Calculated properties

[DFT-PBE] YCo₃Ge₂ (P6/mmm): net magnetic moment μ = 0.0 μB per atom
[DFT-r2SCAN] HoPd2Ge (Pnma): cell volume per atom = 18 Å³/atom
[DFT-r2SCAN] Sr2FeH6 (Fm-3m): calculated Kane energy at the minimum direct band gap = 0.00 eV, calculated absorption onset relative to the band gap = 0.61 eV
[r2SCAN+rVV10] Ni₂H₃AsO₆ (Cm): E_form = -1.2 eV/atom